Computed values

Crystal; Symmetry; System; Method; Remark; Principal ¹³⁹La hyperfine value (smallest in size) [MHz]; Principal ¹³⁹La hyperfine value (middle in size) [MHz]; Principal ¹³⁹La hyperfine value (largest in size) [MHz]
hexagonal lanthana; P3̄m1, trigonal; Co_La defect, charge 0, spin 2, about Cs symmetry, nucleus: La with 7 O at 2.36 to 2.73 Å, 3.9 Å from the atom with the most spin, mean of 2 alike; DFT-HSE06; "hardly checked against measurements for such a metal; the isotropic part lacks core polarization"; 2.63; 2.81; 5.11